Computed values

compound & theory & field for a hole ionization rate of 10⁴ cm⁻¹ [MV/cm] \\
\hline
1.5 × 10¹⁶ cm⁻³ doped, 1.4 µm thick InP layer & PBE bands matched to HSE06, with golden-rule ionisation and PBE phonon scattering in an energy-diffusion equation & 0.392 \\
1.13 µm Ga$_{2}$AsP film with a doping density of 1 × 10^15 cm^-3 & PBE bands matched to HSE06, with golden-rule ionisation and PBE phonon scattering in an energy-diffusion equation & 0.420 \\